Computed values

## hydroxylated monoclinic ZrO2(-111), with 4.5 bridging OH per nm², surface Zr atom (bonded to 6 O, and to F of the adsorbate; 1.7 Å below the adsorbate-free surface's top heavy atom) beside reacted HF (split into F (on Zr) and H (on O)), coverage 0.75 per nm²
HSE06 ΔSCF on r²SCAN+rVV10 geometries results
remark: its lab check passed, but had no case like this; other products may be lower; less sure for a transition metal in a compound
Zr 3d5/2 core-level shift with respect to the substrate line: 0.17 eV